Computed values

monoclinic ordered Hf0.5Zr0.5SeTe in C2/m, monoclinic, atomically thin sheet, 1-layer-thick film
functional: PBE
remark: doubtful
electronic density of states near the Fermi level (within about 0.2 eV): 0.195 states/eV per atom

tetragonal Pb4CdTe5 in I4/m, tetragonal, (110) face, 21.2 Å thick
functional: HSE06
ionization energy: 4.85 eV

trigonal SnSSe in P3m1, trigonal
functional: LDA
electron effective mass m*: 0.28 mₑ

orthorhombic Ta2O5 (tantalum pentoxide) in Pmmn, orthorhombic, (010) face, 19.5 Å thick
functional: PET-MAD-S 1.6 (machine-learned potential)
surface energy σ: 0.78 J/m2